| crystal | symmetry | functional | result |
|---|---|---|---|
| MgHg<sub>3</sub>Zn<sub>2</sub>S<sub>2</sub>Se<sub>4</sub> | P1, #1 | HSE06 hybrid DFT | hole mass (harmonic mean over directions) 0.273 m_e; energy of mixing from Mg2ZnSSe2 and Hg2ZnSSe2 in the Imm2 structure 1.843 meV/atom |
| PbSn<sub>2</sub>ZnSe<sub>2</sub>S<sub>2</sub> | Cm, #8 | DFT (PBEsol) | hole mass (harmonic mean over directions) 0.271 m_e; shear modulus (Hill average) 15.51 GPa; Young's modulus (Hill average) 40.55 GPa; highest zone-centre vibration of the computed cell 267.1 cm⁻¹; energy of mixing from PbSn2ZnS4 and PbSn2ZnSe4 in the Cm structure 6.396 meV/atom; Poisson's ratio (Hill average) 0.307 |
| Ga<sub>2</sub>Al<sub>2</sub>BP<sub>5</sub> | R3m, #160 | DFT (PBEsol) | hole mass (harmonic mean over directions) 0.268 m_e; shear modulus (Hill average) 52.88 GPa; Young's modulus (Hill average) 133.4 GPa; elastic constant C11 163.2 GPa; elastic constant C12 56.72 GPa |
| BaSr<sub>5</sub>O<sub>6</sub> (barium strontium oxide) | P-62m, #189 | r2SCAN meta-GGA | hole mass (harmonic mean over directions) 0.873 m_e; highest zone-centre vibration of the computed cell 473.5 cm⁻¹; energy of mixing from BaO and SrO in the P63/mmc structure 12.76 meV/atom |